First-principles data

compound & symmetry & case & functional & remark & result \\
\hline
Ge(111):H (1 H per top Ge) & - & etch step (*Ge)GeH2Cl → *GeH + GeHCl(g) (GeHCl leaving), in-plane cell area of 1.25 nm² & HSE06-D3(BJ)//r²SCAN+rVV10 & r2SCAN+rVV10 missed its lab check on desorption & reaction energy (to the separated products) 1.94 eV \\
amorphous indium gallium zinc oxide with an atomic ratio of In:Ga:Zn = 1:3:2 & - & O atom (bonded to 2 In and 1 Ga; 2.73 Å from the defect) at an O vacancy (charge 0; the missing O was bonded to 2 In and 1 Ga; nearest metals In at 1.3 Å, In at 1.8 Å, Ga at 2.9 Å, Zn at 3.3 Å and Zn at 3.5 Å) & HSE06 on r²SCAN geometries & such values missed their lab check; a learned potential made the glass & quadrupole coupling C_Q of ¹⁷O 2.91 MHz \\
α-cristobalite SiO2(101) surface with a single-silanol density of 4.9 nm⁻² & - & reaction O-AlMe(OiPr)* + OH → O-Al(OH)(OiPr)* + Me (ligand's substitution by a radical; following O-H* + AlMe2(OiPr) → O-AlMe(OiPr)* + CH4; the grafted Al is bonded to one O and one OH of the surface), surface supercell of 1.63 nm² & transition-state theory on ωB97M-V//r²SCAN+rVV10 & not checked against measurements; a barrierless path may exist; an electron probably moves on adsorption; the saddle may be that of another motion; the surface has already gained unpaired spins & log10 of the rate constant of crossing the barrier in s⁻¹ (from the adsorbed state, 100 °C) 8.4; log10 of the rate constant of crossing the barrier in s⁻¹ (from the adsorbed state, 200 °C) 9.3; log10 of the rate constant of crossing the barrier in s⁻¹ (from the adsorbed state, 300 °C) 9.9; log10 of the rate constant of crossing the barrier in s⁻¹ (from the adsorbed state, 400 °C) 10.3 \\
Ir(111), with a quarter layer of O in fcc hollows (2×2) & - & band of the bend of CH bonded to two C and Ru (mixed with the C-C stretch of CH bonded to two C and Ru; the 2nd highest in wavenumber of 6 such; one mode per cell) at the reacting site after the step Ru(EtCp)2 → C14H17Ru* + H* (Ru(EtCp)2 dissociates at a C-H bond of an ethyl's CH3), simulation cell of 1.0 nm² & PBEsol & such values missed their lab check in r2SCAN+rVV10; the product may have lower forms & harmonic wavenumber 1378 cm-1 \\
wet-etch step in which H3PO4 in water breaks the Si-O bond of the SiO2 cluster model Si(OH)2F-OSi(OH)3 & - & 6 additional explicit water molecules, 1 M etchant, associative mechanism & r²SCAN-D4/SMD//B3LYP-D4 & this method missed its lab check & Gibbs energy of the product complex relative to the separated reactants (25 °C) 3.4 kJ/mol \\
gaseous Hf(SiCl3)(NMe2)3 & - & name: tris(dimethylamido)(trichlorosilyl)hafnium & binary-encounter-Bethe (BEB) theory on Hartree-Fock orbitals with an ωB97M-V threshold & not checked against measurements & total electron-impact ionization cross section at 10 eV 0.616 Å²; total electron-impact ionization cross section at 12 eV 1.94 Å²; total electron-impact ionization cross section at 15 eV 5.50 Å²; total electron-impact ionization cross section at 20 eV 13.9 Å²; total electron-impact ionization cross section at 30 eV 26.3 Å²; total electron-impact ionization cross section at 50 eV 36.6 Å² \\
the transition state of the gas-phase ligand exchange WO2Cl2 + AlH(CH3)2 → WH(O)2Cl + Al(CH3)2Cl & - & singlet path, step 2 of 2 & ωB97X-D3(BJ) & - & magnitude of the imaginary frequency 182 cm-1; total Hirshfeld charge on the first reactant's atoms -0.14 e \\
Nb_3 on hydroxylated α-Al2O3(0001) (15.3 bridging OH nm⁻²) & - & - & r²SCAN+rVV10 & this method missed its lab check; reactions weren't searched for, so a lower one may exist & energy of a form that breaks surface bonds, relative to the lowest intact form -2.21 eV \\
InP (indium(III) phosphide) & F-43m, no. 216 & ordered substitutional alloy with Cd occupying 1/8 of the In sites, charge-neutral In7CdP8 cell with F-43m symmetry, under [111] uniaxial tensile stress, remaining stresses zero & r2SCAN & not checked against measurements; earlier instabilities weren't tested & ideal tensile strength (first peak of the true stress) 12.6 GPa; engineering tensile strain at the peak stress 17.5 %; change in the ideal tensile strength from the pure host's 0.2 % \\
Al(N(CH3)3) adsorbed on Rh(111) precovered with 9.9 AlCl per nm² & - & 1.01 nm² cell & RPBE//rev-vdW-DF2 & the same calculation in rev-vdW-DF2 missed its lab check on clean surfaces; the surface itself rearranges; the layer rearranges into a higher form than its reference, and a lower one may exist; an adsorbed state may be short-lived & formation energy (against Al(s), CH4(g), NH3(g) and H2(g)) 3.44 eV; change in adsorption energy from the clean surface (positive if weaker) 2.03 eV \\
rearranged bare-surface C54-TiSi2(001) with 11.5 N atoms per nm² adsorbed & - & removal of one surface atom as Ti(g), cell area 1.57 nm² & rev-vdW-DF2//r²SCAN+rVV10 & not checked against measurements; a rebuilt layer, which a real surface needn't reach; an upper bound & removal energy (at the easiest site found, with any ligands taken from the surface) 6.82 eV \\
amorphous In-Ga-Zn oxide (In:Ga:Zn = 1:1:4) & - & Ga atom (neighbours O at 1.85, 1.87 and 1.89 Å; nearest metal Zn at 2.87 Å; 1.76 Å from the defect) with the most spin in its sphere at an O vacancy with one H 2.5 Å away (charge 0; as H on metal; the missing O was bonded to 1 In, 1 Ga and 2 Zn; the metals nearest to the vacant site are Ga at 1.8 Å, Zn at 2.1 Å, In at 2.4 Å, Zn at 2.5 Å and Ga at 3.3 Å) & HSE06 on r²SCAN geometries & a learned potential made the glass; this form is never the stable one in HSE06 & net s spin on the atom (in its PAW sphere) 0.095 electrons; net p spin on the atom (in its PAW sphere) 0.110 electrons; net d spin on the atom (in its PAW sphere) 0.010 electrons \\